DFT results

clean Si(100)-p(2×2) with buckled dimers, surface Si atom (bonded to 3 Si, and to C of the adsorbate; 0.3 Å below the adsorbate-free surface's top heavy atom) beside intact adsorbed CoCp(CO)2, coverage 0.85 per nm² by PBEsol ΔSCF on r2SCAN+rVV10 geometries (remark: its lab check passed, but had no case like this; partly dissociated, with a bond stretched by over 18%) -> binding energy E_b of the silicon 2p3/2 level with respect to the vacuum level of the surface without adsorbates (calibrated to one measured line) 104.50 eV, Si 2p3/2 core-level shift with respect to the substrate line 0.16 eV
am-SiO₂ with a surface OH concentration of 4.1 per nm², Si atom (in Cl3Si2; bonded to Si, and to 3 O of the surface) of the adsorbed product of the step O-H* + (O)2Si(SiCl3)Cl* → (O)3Si(SiCl3)* + HCl (earlier: Si2Cl6 binds at O-H and loses Cl as HCl, then the grafted group loses Cl as HCl to another O-H; SiCl3 = trichlorosilyl), coverage 0.69 per nm² by PBEsol ΔSCF on r2SCAN+rVV10 geometries (remark: its lab check passed, but had no case like this; one small patch, and a learned potential made the glass; the surface is metastable, as it has a lower form; the product may have lower forms) -> binding energy E_b of the silicon 2p3/2 level with respect to the vacuum level of the surface without adsorbates (calibrated to one measured line) 108.56 eV, Si 2p3/2 core-level shift with respect to the substrate line -0.02 eV
clean NiSi(010) (Pnma setting, b the shortest axis), surface Si atom (bonded to 4 Ni and Si, and to Zn of the adsorbate; 0.2 Å above the adsorbate-free surface's top heavy atom; one of 2 alike) beside reacted ZnMe2 (split into CH3Zn (on Ni and Si) and CH3 (on Si)), coverage 0.89 per nm² by r2SCAN ΔSCF on r2SCAN+rVV10 geometries (remark: its lab check passed, but had no case like this; the thin slab distorts; the surface is metastable, as it has a lower form; other products may be lower) -> silicon 2p3/2 electron binding energy below the Fermi level after calibration against a single experimental peak 98.86 eV, Si 2p3/2 core-level shift with respect to the substrate line -0.71 eV, Si 2p3/2 core-level shift excluding final-state screening, relative to the same line of the substrate -0.53 eV, final-state (screening) contribution to the Si 2p3/2 binding energy shift from the substrate line -0.18 eV
beta-Si₃N₄ (0001) (clean surface), surface Si atom (bonded to 3 N, and to Cl of the adsorbate; 0.3 Å below the adsorbate-free surface's top heavy atom; Si-N 1.61 to 1.77 Å, Si-adsorbate Cl 2.30 Å) beside intact adsorbed AlCl3, coverage 0.67 per nm² by PBEsol ΔSCF on r2SCAN+rVV10 geometries (remark: its lab check passed, but had no case like this; the surface is metastable, as it has a lower form; at best metastable, as a reacted form is lower) -> binding energy E_b of the silicon 2p3/2 level with respect to the vacuum level of the surface without adsorbates (calibrated to one measured line) 107.19 eV, Si 2p3/2 core-level shift with respect to the substrate line 0.47 eV